DFT results

According to DFT (PBEsol), a neutral Ca interstitial in CaTi2Ir3 (space group P4/mmm) (54-atom cell) (remark: doubtful) has an electronic density of states near the Fermi level (within about 0.4 eV) of 0.553 states/eV per atom.